Computed values

The H interstitial in C-type yttrium sesquioxide (charge 0, spin 1/2, about C3 symmetry, nucleus: Y with 6 O at 2.25 to 2.32 Å, 4.14 Å from the atom with the most spin, mean of 3 alike) was studied in PBEsol on HSE06 geometries (remark: this charge is never the stable one; the isotropic part lacks core polarization), where its ⁸⁹Y isotropic hyperfine coupling constant equals -0.30 MHz and its ⁸⁹Y uniaxial hyperfine constant (A∥ − a$_{iso}$)/2 equals -0.22 MHz.